| crystal | case | method | length of the new N-Si bond in the product [Å] | length of the new H-Si bond in the product [Å] |
|---|---|---|---|---|
| otherwise H-covered Si(001)-2×1 with rebonded SB steps | reaction NH3(g) → NH2* + H* (dissociative adsorption) at two neighbouring rebonded atoms at a step's foot (bare Si and bare Si), 4.73 nm² cell | r²SCAN+rVV10 | 1.73 | 1.49 |